Simulation summary

[DFT (PBEsol)] Cu1 Ge1 Hf1 Si1 [P4/nmm]: D(E) averaged from about 0.2 eV below to about 0.2 eV above E_F = 0.403 states/eV per atom
[OFR2] O4 Pd1 Pt1 Rb2 [Amm2], (100) plane strained biaxially by +1.2%: D(E) averaged from about 0.2 eV below to about 0.2 eV above E_F = 0.784 states/eV per atom
[EV93] Pd5Ni4 [Immm]: D(E) averaged from about 0.2 eV below to about 0.2 eV above E_F = 1.482 states/eV per atom, spin polarization ratio near the Fermi energy = -79.13 %, maximum atom-resolved spin moment = 0.874 μB
[WC] Cr2 Ta5 [R-3m], (0001) plane strained biaxially by -1.5%: D(E) averaged from about 0.2 eV below to about 0.2 eV above E_F = 1.111 states/eV per atom
[DFT-LDA] As1 Ca1 H1 Mn1 [P4/nmm], at 15 GPa: D(E) averaged from about 0.2 eV below to about 0.2 eV above E_F = 0.361 states/eV per atom, spin polarization ratio near the Fermi energy = -9.86 %, maximum atom-resolved spin moment = 1.506 μB, E_MAE (easy axis > 0) = 0.073 meV per atom, MAE density (easy axis if positive) = 0.935 MJ/m³, local orbital moment on the most magnetic species = 0.040 μB
[HISS] Cu3 Nb2 Ti2 [P3m1]: D(E) averaged from about 0.2 eV below to about 0.2 eV above E_F = 0.730 states/eV per atom
[r2SCAN meta-GGA] As1 Ni1 Ta2 [P2_1/m], +2% biaxial strain parallel to (100), zero out-of-plane strain: D(E) averaged from about 0.2 eV below to about 0.2 eV above E_F = 0.509 states/eV per atom, E(ε) − E(0) = 17.60 meV per atom, mean in-plane stress σ_∥ (positive = tensile) = 8.924 GPa
[SOGGA] Ba1 Ga3 Pt2 Sr1 [Cm]: D(E) averaged from about 0.2 eV below to about 0.2 eV above E_F = 0.469 states/eV per atom
[vdW-DF3-opt2] H4 Sr1 Ti1 [R-3m], at 6 GPa: D(E) averaged from about 0.2 eV below to about 0.2 eV above E_F = 0.337 states/eV per atom
[DFT-LDA] Ti2Pb3 [Fdd2]: D(E) averaged from about 0.2 eV below to about 0.2 eV above E_F = 0.896 states/eV per atom
[HSE06 hybrid DFT] Pt1 Rh1 Ta2 [Cmmm]: D(E) averaged from about 0.2 eV below to about 0.2 eV above E_F = 0.490 states/eV per atom, ⟨v_F⟩ = 7.892 10⁵ m/s
[DFT (PBEsol)] Ir1 Ta2 [I4/mmm]: D(E) averaged from about 0.2 eV below to about 0.2 eV above E_F = 0.931 states/eV per atom, ⟨v_F⟩ = 3.819 10⁵ m/s
[HSE06 hybrid DFT] Co1 In6 [P4/mmm], under uniaxial strain of +2% in the [100] direction, other dimensions fixed: D(E) averaged from about 0.2 eV below to about 0.2 eV above E_F = 0.484 states/eV per atom, E(ε) − E(0) = 2.850 meV per atom, uniaxial stress (tension positive) = 1.835 GPa
[r2SCAN meta-GGA] Cr1 N4 Ta1 V2 [R3m], lattice parameters set to TaNb2CrN4 values: D(E) averaged from about 0.2 eV below to about 0.2 eV above E_F = 0.519 states/eV per atom, spin polarization ratio near the Fermi energy = 55.36 %, maximum atom-resolved spin moment = 2.989 μB
[rev-vdW-DF2] Pb2Se3 [R-3c], +0.5% biaxial strain in the (0001) plane: D(E) averaged from about 0.2 eV below to about 0.2 eV above E_F = 0.943 states/eV per atom, E(ε) − E(0) = 0.127 meV per atom, mean in-plane stress σ_∥ (positive = tensile) = 0.203 GPa
[HSE06 hybrid DFT] Ge4 Ni1 Pt3 [Pm]: D(E) averaged from about 0.2 eV below to about 0.2 eV above E_F = 0.243 states/eV per atom
[r2SCAN meta-GGA] Hf1 Mo1 Nb2 [Immm], lattice parameters set to TiNb2Mo values: D(E) averaged from about 0.2 eV below to about 0.2 eV above E_F = 1.002 states/eV per atom, ⟨v_F⟩ = 4.569 10⁵ m/s
[DFT (PBEsol)] Mn2 Sm1 Sn2 [I4/mmm], lattice parameters set to SmMn2Ge2 values: D(E) averaged from about 0.2 eV below to about 0.2 eV above E_F = 2.197 states/eV per atom, spin polarization ratio near the Fermi energy = 65.09 %, maximum atom-resolved spin moment = 5.409 μB
[DFT (PBEsol)] Fe1 Ga1 Si1 [C2/m]: D(E) averaged from about 0.2 eV below to about 0.2 eV above E_F = 0.640 states/eV per atom, spin polarization ratio near the Fermi energy = -16.71 %, maximum atom-resolved spin moment = 0.369 μB
[DFT (PBEsol)] ordered SrPd2As1.5Sb0.5 [P-4m2]: D(E) averaged from about 0.2 eV below to about 0.2 eV above E_F = 0.512 states/eV per atom
[optB88-vdW] Ta2Si3 [C2/m], on the lattice of Ta2Al3: D(E) averaged from about 0.2 eV below to about 0.2 eV above E_F = 0.349 states/eV per atom
[WC] MgCo2 [Fd-3m], spins up-up-down-down: D(E) averaged from about 0.2 eV below to about 0.2 eV above E_F = 1.741 states/eV per atom, maximum atom-resolved spin moment = 0.536 μB, total energy relative to the calculation initialised with parallel magnetic moments = 92.88 meV per Co atom
[WC] Co1 Zn1 [Pmmn]: D(E) averaged from about 0.2 eV below to about 0.2 eV above E_F = 0.659 states/eV per atom, ⟨v_F⟩ = 3.304 10⁵ m/s, spin polarization ratio near the Fermi energy = -34.67 %, maximum atom-resolved spin moment = 1.296 μB
[r2SCAN meta-GGA] Co5 W1 [Cmmm], (001) plane strained biaxially by +1.2%: D(E) averaged from about 0.2 eV below to about 0.2 eV above E_F = 0.843 states/eV per atom, spin polarization ratio near the Fermi energy = -52.64 %, maximum atom-resolved spin moment = 1.622 μB